First-principles data

We ran GW (G₀W₀@PBE) on cubic perovskite barium titanate (relaxed from Pmmm) and found that its calculated smallest direct gap is 3.161 eV. Experiment gives it a band gap of 3.41 eV (thermal gap from high-temperature equilibrium conductivity (above 600 C), conductivity minimum vs PO2).
We ran GGA-PBE on PdCo2RuSi8 (Pmmm, No. 47) (under 12 GPa) and found that its density of states within about 0.4 eV of the Fermi energy is 0.285 states/eV per atom.
We ran GGA-PBE on BaSrTi2O6 (Fm-3m) (+3.38% shear strain between [001] and [110]) and found that its me* is 0.58 mₑ.
When Zn5HgSTe5 (P3m1, No. 156) is calculated with PET-MAD-S 1.6 (machine-learned potential) (remark: without LO-TO splitting), the top zone-centre optical mode is 303 cm^-1.